Relaxed structures from a DFT study of the ligand transfer F* + SOCl2 → Cl* + SOFCl, which hands Cl to a top La atom (originally bonded to 9 F) on LaF3(0001)

They can include metastable forms and reference structures, such as a clean host or a free molecule. Learned potentials proposed many of the starting structures, and made any amorphous part.

A slab (Cl2F81La27OS), relaxed in r2SCAN+rVV10 with the first 24 atoms held:
112
Lattice="12.3864 0 0 6.1932 10.727 0 0 0 27.5" pbc="T T F"
F 9.851 0.834 6.003
F 6.738 0.966 6.004
F 1.99 1.778 6.003
F 3.66 4.408 6.004
F 12.938 4.535 6
F 8.18 5.353 6.004
F 9.845 7.982 6
F 6.738 8.114 6.003
F 14.376 8.937 6
F 10.323 3.577 6.57
F 16.513 7.152 6.57
F 10.322 10.725 6.57
F 0 0 7.025
F 6.193 3.575 7.03
F 12.386 7.151 7.018
La 8.314 2.275 7.205
La 4.007 2.389 7.205
La 12.455 2.486 7.204
La 14.505 5.848 7.205
La 10.198 5.968 7.205
La 6.259 6.062 7.205
La 8.312 9.424 7.204
La 16.392 9.543 7.204
La 12.455 9.638 7.205
F 8.259 0.001 8.023
F 2.064 3.574 8.021
F 8.256 7.151 8.022
F 2.287 0.907 8.411
F 5.834 1.142 8.415
F 10.458 1.525 8.411
F 8.481 4.482 8.407
F 12.032 4.719 8.409
F 4.262 5.101 8.415
F 14.669 8.06 8.412
F 5.835 8.295 8.408
F 10.457 8.676 8.409
F 8.084 2.167 9.605
F 12.663 2.343 9.607
F 4.02 2.642 9.61
F 14.277 5.737 9.607
F 6.471 5.921 9.6
F 10.22 6.218 9.601
F 8.081 9.321 9.604
F 12.662 9.494 9.607
F 16.417 9.793 9.609
F 4.131 0 10.36
F 10.321 3.575 10.351
F 16.512 7.149 10.351
La 2.109 1.201 10.842
La 6.18 1.153 10.844
La 10.291 1.226 10.838
La 12.372 4.728 10.838
La 4.091 4.798 10.848
La 8.299 4.776 10.829
La 6.176 8.304 10.831
La 14.492 8.349 10.844
La 10.292 8.374 10.839
F 12.384 0.001 10.995
F 6.19 3.579 10.983
F 12.385 7.152 10.981
F 14.445 3.574 11.287
F 8.254 7.152 11.267
F 14.452 10.725 11.275
F 10.372 5.675 12.047
F 5.914 6.062 12.046
F 4.184 2.105 12.068
F 12.106 2.487 12.059
F 8.469 2.573 12.057
F 14.669 6.152 12.059
F 16.568 9.23 12.065
F 12.112 9.628 12.061
F 8.485 9.72 12.055
F 8.044 4.981 13.248
F 10.264 0.89 13.261
F 6.484 1.271 13.269
F 1.821 1.357 13.26
F 4.083 4.487 13.279
F 12.641 4.898 13.265
F 10.267 8.054 13.266
F 6.479 8.43 13.264
F 14.226 8.531 13.284
F 4.13 0.016 13.671
F 10.312 3.563 13.653
F 4.125 7.138 13.689
La 6.13 6.043 14.437
La 4.113 2.281 14.486
La 8.368 2.418 14.466
La 12.283 2.444 14.461
La 10.31 5.83 14.454
La 14.532 6.015 14.486
La 16.501 9.407 14.469
La 8.372 9.589 14.46
La 12.285 9.621 14.467
F 6.206 3.579 14.813
F 12.379 7.163 14.848
F 6.187 10.715 14.845
F 14.44 3.576 14.884
F 8.27 7.156 14.961
F 14.451 10.719 14.971
F 2.565 0.872 15.68
F 5.66 0.92 15.692
F 10.336 1.785 15.68
F 8.76 4.447 15.665
F 11.815 4.451 15.666
F 4.216 5.362 15.705
F 5.665 8.043 15.687
F 15.002 8.024 15.709
F 10.339 8.973 15.682
O 14.295 5.445 17.164
Cl 3.575 3.143 17.771
S 3.1 5.203 17.952
Cl 14.811 5.116 19.914

A slab (Cl2F81La27OS), relaxed in r2SCAN+rVV10 with the first 24 atoms held:
112
Lattice="12.3864 0 0 6.1932 10.727 0 0 0 27.5" pbc="T T F"
F 9.851 0.834 6.003
F 6.738 0.966 6.004
F 1.99 1.778 6.003
F 3.66 4.408 6.004
F 12.938 4.535 6
F 8.18 5.353 6.004
F 9.845 7.982 6
F 6.738 8.114 6.003
F 14.376 8.937 6
F 10.323 3.577 6.57
F 16.513 7.152 6.57
F 10.322 10.725 6.57
F 0 0 7.025
F 6.193 3.575 7.03
F 12.386 7.151 7.018
La 8.314 2.275 7.205
La 4.007 2.389 7.205
La 12.455 2.486 7.204
La 14.505 5.848 7.205
La 10.198 5.968 7.205
La 6.259 6.062 7.205
La 8.312 9.424 7.204
La 16.392 9.543 7.204
La 12.455 9.638 7.205
F 8.258 0.001 8.024
F 2.066 3.574 8.024
F 8.255 7.151 8.025
F 2.288 0.91 8.412
F 5.834 1.136 8.412
F 10.455 1.528 8.411
F 8.483 4.487 8.409
F 12.033 4.717 8.407
F 4.261 5.104 8.409
F 14.671 8.063 8.411
F 5.837 8.289 8.411
F 10.456 8.674 8.409
F 8.076 2.174 9.603
F 12.659 2.335 9.606
F 4.037 2.646 9.608
F 14.275 5.742 9.603
F 6.463 5.908 9.606
F 10.226 6.219 9.606
F 8.078 9.324 9.608
F 12.659 9.49 9.608
F 16.423 9.797 9.604
F 4.127 0 10.346
F 10.324 3.577 10.351
F 16.514 7.154 10.351
La 6.176 1.147 10.842
La 2.107 1.199 10.841
La 10.299 1.224 10.838
La 12.373 4.727 10.837
La 4.103 4.803 10.833
La 8.302 4.779 10.831
La 6.176 8.304 10.838
La 10.3 8.379 10.844
La 14.492 8.357 10.845
F 0.003 -0.001 11.001
F 6.193 3.575 11.008
F 12.389 7.151 10.992
F 8.26 0.005 11.269
F 2.067 3.575 11.269
F 8.256 7.154 11.271
F 8.493 2.574 12.046
F 4.174 2.078 12.064
F 12.113 2.483 12.057
F 10.374 5.677 12.058
F 5.921 6.062 12.058
F 14.675 6.153 12.053
F 16.566 9.248 12.057
F 12.103 9.639 12.064
F 8.496 9.73 12.065
F 10.286 0.903 13.274
F 6.476 1.301 13.265
F 1.829 1.371 13.276
F 4.064 4.465 13.255
F 12.671 4.855 13.259
F 8.028 4.95 13.258
F 10.271 8.052 13.268
F 6.467 8.465 13.27
F 14.221 8.555 13.268
F 4.142 0 13.7
F 10.322 3.589 13.653
F 4.141 7.142 13.654
La 8.362 2.458 14.438
La 4.114 2.268 14.468
La 12.276 2.457 14.465
La 10.306 5.848 14.465
La 6.102 6.032 14.463
La 14.569 5.985 14.453
La 16.513 9.403 14.473
La 8.366 9.592 14.47
La 12.286 9.583 14.504
F 6.191 3.586 14.832
F 12.388 7.136 14.821
F 12.38 0.006 14.877
F 8.252 7.154 14.942
F 8.274 0.017 14.954
F 2.059 3.562 14.963
F 14.992 7.965 15.645
F 2.597 0.87 15.696
F 5.692 0.956 15.7
F 10.309 1.848 15.688
F 8.758 4.464 15.675
F 11.843 4.48 15.676
F 4.159 5.348 15.671
F 5.665 8.047 15.691
F 10.317 8.93 15.686
O 13.124 9.531 17.164
S 13.916 10.651 17.627
Cl 15.91 9.987 17.81
Cl 7.323 0.11 19.644

A slab (Cl2F81La27OS), relaxed in r2SCAN+rVV10 with the first 24 atoms held:
112
Lattice="12.3864 0 0 6.1932 10.727 0 0 0 27.5" pbc="T T F"
F 9.851 0.834 6.003
F 6.738 0.966 6.004
F 1.99 1.778 6.003
F 3.66 4.408 6.004
F 12.938 4.535 6
F 8.18 5.353 6.004
F 9.845 7.982 6
F 6.738 8.114 6.003
F 14.376 8.937 6
F 10.323 3.577 6.57
F 16.513 7.152 6.57
F 10.322 10.725 6.57
F 0 0 7.025
F 6.193 3.575 7.03
F 12.386 7.151 7.018
La 8.314 2.275 7.205
La 4.007 2.389 7.205
La 12.455 2.486 7.204
La 14.505 5.848 7.205
La 10.198 5.968 7.205
La 6.259 6.062 7.205
La 8.312 9.424 7.204
La 16.392 9.543 7.204
La 12.455 9.638 7.205
F 8.257 0.002 8.018
F 2.067 3.574 8.015
F 8.255 7.149 8.016
F 2.281 0.905 8.419
F 5.832 1.146 8.411
F 10.465 1.525 8.416
F 8.477 4.481 8.41
F 12.033 4.728 8.41
F 4.269 5.101 8.412
F 14.66 8.056 8.411
F 5.834 8.299 8.41
F 10.465 8.669 8.404
F 8.089 2.161 9.604
F 12.672 2.369 9.608
F 4.014 2.642 9.61
F 14.295 5.722 9.611
F 6.471 5.931 9.608
F 10.201 6.213 9.604
F 8.101 9.295 9.599
F 12.661 9.513 9.606
F 16.394 9.789 9.607
F 4.126 0.004 10.364
F 10.326 3.574 10.365
F 16.512 7.155 10.357
La 2.104 1.216 10.849
La 6.181 1.15 10.835
La 10.295 1.221 10.849
La 12.38 4.719 10.843
La 4.096 4.804 10.84
La 8.304 4.782 10.833
La 6.182 8.3 10.835
La 10.292 8.373 10.825
La 14.496 8.364 10.842
F 0.005 0 10.926
F 12.39 7.149 10.93
F 6.193 3.579 10.958
F 8.256 0.006 11.276
F 2.07 3.579 11.291
F 8.258 7.151 11.276
F 8.458 9.755 12.046
F 4.205 2.103 12.067
F 12.115 2.441 12.066
F 8.466 2.597 12.054
F 10.412 5.686 12.059
F 5.896 6.04 12.064
F 14.658 6.183 12.07
F 16.605 9.256 12.066
F 12.108 9.594 12.061
F 10.176 8.051 13.244
F 10.207 0.892 13.269
F 6.501 1.242 13.259
F 1.872 1.425 13.305
F 4.012 4.476 13.273
F 12.721 4.8 13.264
F 8.049 5.013 13.253
F 6.515 8.394 13.256
F 14.27 8.617 13.267
F 10.323 3.599 13.662
F 16.512 7.16 13.688
F 10.336 10.72 13.657
La 8.394 9.542 14.433
La 4.096 2.257 14.468
La 8.362 2.435 14.454
La 12.292 2.505 14.506
La 10.283 5.861 14.465
La 6.105 6.046 14.468
La 14.57 5.984 14.477
La 16.473 9.424 14.49
La 12.318 9.627 14.466
F 12.393 7.161 14.716
F 0.003 -0.001 14.799
F 6.176 3.577 14.77
F 8.253 0.012 15.031
F 2.081 3.569 15.04
F 8.255 7.153 15.02
F 2.634 0.774 15.72
F 5.653 0.929 15.679
F 10.304 1.849 15.653
F 8.737 4.457 15.668
F 11.851 4.563 15.676
F 4.172 5.383 15.691
F 14.932 8.011 15.691
F 5.684 8.078 15.674
F 10.379 8.906 15.659
O 12.695 1.739 17.128
S 0.426 0.348 17.506
Cl 17.049 10.335 17.785
Cl 1.008 0.342 19.484
